Computed values

r²SCAN predicts that the (1 0 1) face of tetragonal RbNa2NiO2 (space group I4/mmm) (outermost layer half a plane of Rb, subsurface Na) (remark: The ionisation energy lies outside the usual range, so it may be wrong) has a surface energy of 0.4 J m⁻².
r²SCAN gives monoclinic W2NiP3 (space group C2/m) a formation energy of -0.4 eV per atom.
HSE gives the (1 0 -1) face of triclinic C2H4CuN8O2 (space group P-1) (outermost layer H, subsurface N, from the bulk band edges) an E_vac − E_CBM of 3.9 eV.
HSE gives C vacancy in C9H10N4S2 (space group P-1) (site 2i at 0.09 0.72 0.44) a (-/0) charge transition level above the VBM of 2.97 eV and a (-/0) charge transition level below the CBM of 1.23 eV.
r2SCAN with HSE06 band edges predicts that Mg3ZnO4 (space group Pm-3m) has a p-type doping limit above the VBM of -0.25 eV and an E_C − E_F at the n-type dopability limit of 0.79 eV.
r2SCAN+rVV10 with HSE06 band edges predicts that oxygen on the nitrogen site (O_{N}) in orthorhombic C10H8N6Se2Zn (space group Cmce) (on the 8f position with (x, y, z) = (0, 0.1, 0.86)) has a (0/+) charge transition level above the VBM of 2.10 eV and a (0/+) charge transition level below the CBM of 0.93 eV.
HSE gives the (11-20) surface of Ca10Al6Ge9 (space group R-3m) (ending in Ca over Ge, from the bulk band edges) a VBM depth below vacuum of 3.5 eV.
r²SCAN gives the (1 1 0) face of half-Heusler TaRuSb (outermost layer TaRuSb, subsurface TaRuSb) an occupied surface-state energy relative to the VBM of 0.16 eV, an energy of the lowest unoccupied surface state below the CBM of 0.48 eV and an isotropic surface stress f (tensile positive) of 2.4 N/m.
r2SCAN+U gives rhodonite (MnSiO3) (space group P-1) a theoretical E_gap of 3.2 eV.
r2SCAN with HSE06 band edges predicts that rhombohedral Na2Ta4O11 (space group R-3c) has a p-type doping limit above the VBM of 1.71 eV and an E_C − E_F at the n-type dopability limit of 0.43 eV.
r2SCAN with HSE06 band edges gives carbon on the phosphorus site (C_{P}) in monoclinic LaSiP3 (space group P2_1/c) (Wyckoff site 4e at 0.16, 0.06, 0.46, growth conditions giving the lowest defect formation energy) (remark: further charges may be stable) an E_f(q = 0, E_F = E_VBM) of 2.00 eV and an E_f(q = -1, E_F = E_VBM) of 2.65 eV.
r²SCAN gives the (0001) surface of Ba(ClO4)2·3H2O (space group P63/m) (ending in O3H6 over O, from the bulk band edges) an E_vac − E_CBM of 1.2 eV.
r²SCAN gives the (10-10) face of catamarcaite (Cu6GeWS8) (outermost layer half a plane of Cu4S4, subsurface CuWS2, from the bulk band edges) an E_vac − E_CBM of 3.6 eV.
HSE gives the (0 0 1) face of monoclinic CsHSO4 (space group P2_1/c) (outermost layer H, subsurface O, from the bulk band edges) a VBM depth below vacuum of 7.8 eV.
r2SCAN+rVV10 predicts that the (1 0 -2) face of monoclinic Cu(O2)F3 (space group P2/m) (outermost layer half a plane of Cu, subsurface OF, from the bulk band edges) has a VBM depth below vacuum of 8.1 eV.
r2SCAN+rVV10 gives monoclinic Cu2ZnSnTe3Se (space group Cm) a formation energy of -0.3 eV per atom.
HSE predicts that nitrogen on the oxygen site (N_{O}) in baddeleyite-type TiO2 (space group P2_1/c) (atomic position 4e: 0.05, 0.74, 0.54) (remark: further charges may be stable) has a (+/3+) charge transition level above the VBM of 1.49 eV, a (+/3+) charge transition level below the CBM of 2.35 eV, a (-/+) charge transition level above the VBM of 1.56 eV and a (-/+) charge transition level below the CBM of 2.28 eV.
r2SCAN+rVV10 predicts that the (1 0 1) face of tetragonal BiIn3Te2 (space group I4/mmm) (outermost layer Bi, subsurface In and, on the other side, outermost layer In, subsurface Te, In and Te) has an average surface energy of 0.56 J m⁻² and a mean direction-averaged surface stress (tensile positive) of 0.6 N/m.
r²SCAN predicts that the (1 1 0) face of triclinic CaSn2O5 (space group P-1) (outermost layer O, subsurface 2 O, from the bulk band edges) has a VBM depth below vacuum of 7.0 eV.
r2SCAN+U gives the (0 2 1) face of orthorhombic KBaFeO3 (space group Cmce) (outermost layer BaFeO2, subsurface K, from the bulk band edges) a VBM depth below vacuum of 3.7 eV.
r2SCAN with HSE06 band edges gives gadolinium on the calcium site (Gd_{Ca}) in scheelite CaWO4 (remark: further charges may be stable) a number of unpaired non-4f electrons (q = +1) of 0.00 and a number of unpaired non-4f electrons (q = 0) of 1.
r2SCAN with HSE06 band edges gives tungsten in an interstitial position (W_{i}) in rhombohedral BaTiO3 (remark: further charges may be stable) a number of unpaired electrons in the +6 charge state of 0.00, a number of unpaired electrons in the +5 charge state of 1, a number of unpaired electrons in the +4 charge state of 0.00 and a number of unpaired electrons in the +3 charge state of 1.
r2SCAN+rVV10 gives the (10-12) surface of BaAuAs (space group P63/mmc) (ending in AuAs over 2 Ba) a work function of 3.1 eV.
r²SCAN gives the (0 0 1) face of orthorhombic TbNiGa (space group Pnma) (outermost layer Tb, subsurface Ni) a surface energy of 1.7 J m⁻².